DFT results

When a (010)-oriented surface of Hf6CN5 [Cmmm] (6.8 Å film) is calculated with WC (remark: doubtful), the work function is 2.1 eV. We ran PBEsol+DMFT on a neutral titanium-on-tellurium antisite defect (next to 3 Mn) in MnTiTe4 [P-3m1] (24-atom cell) and found that its largest lasting moment of a d shell in the paramagnet is 3.241 μB and its largest instantaneous moment of a d shell is 3.437 μB. We ran vdW-DF2 on a neutral native strontium interstitial in SrLi2Se2 [P-3m1] (30-atom cell) (remark: doubtful) and found that its net spin moment of the cell is 0.000 μB. We ran HSE06 hybrid DFT on NbK3Se2Te2 [Fmm2] and found that its theoretical widest gap near the Fermi level is 1.999 eV and its theoretical gap between filled and empty levels is 1.999 eV. When a neutral aluminum vacancy in Al2Hf5N3 [R-3m] (40-atom cell, from the pure elements) is calculated with DFT (PBEsol), the formation energy is 3.5 eV. When NiFe4 [R-3m] is calculated with r2SCAN meta-GGA, the volume is 12 Å³ per atom. We ran rVV10 on PbMn2I6 [C2/m] and found that its theoretical band gap is 1.2 eV. We ran HISS on the (010) surface of YScO4 [Cm] (3.5 Å film) and found that its ionization potential is 6.5 eV. When substitutional cobalt on the calcium site in Cu2CaO3 [Pmmn] (1 in 8) is calculated with DFT (PBEsol) (remark: doubtful), the net spin moment of the cell is 2.811 μB. When ordered NbSnTe1.5S1.5Se [Cm] is calculated with PET-OMat-S (machine-learned potential) (remark: doubtful: it includes the strain energy of another functional's geometry), the formation energy is -0.5 eV per atom. We ran MACE-MPA-0 (machine-learned potential) on In2AlN2P [Imm2] and found that its volume is 17 Å³ per atom. We ran DFT (PBEsol) on P substituting for Te in TeO3 [R-3c] (1 in 8) and found that its substitution energy is -0.4 eV. When a (010)-oriented surface of CuSc3 [Pnma] (4.3 Å film) is calculated with r2SCAN+D3(BJ)-ATM, the work function is 3.1 eV. When substitutional antimony on the arsenic site in WZ GaAs (1 in 24) is calculated with r2SCAN meta-GGA, the lattice constant a is 4.006 Å, the lattice constant c is 6.609 Å, the mean distance from the doped site to its 4 nearest neighbours is 2.593 Å and the change in volume per atom is 1.034 %. When VCo2Ge2 [I4/mmm] is calculated with PBEsol+DMFT, the largest lasting moment of a d shell in the paramagnet is 2.375 μB and the largest instantaneous moment of a d shell is 2.867 μB. We ran MVS on a freestanding sheet of Ga3TeSeS (remark: doubtful) and found that its electron affinity is 3.5 eV.